Simulation summary

[DFT (PBEsol)] MgPt4Ni2Pd2 (Imm2): cell volume per atom = 14 A^3/atom
[HSE06 hybrid DFT] BaAs2O6 (C2/c): unit-cell parameter a = 7.384 angstrom, unit cell dimension b = 17.83 angstrom, c = 4.993 angstrom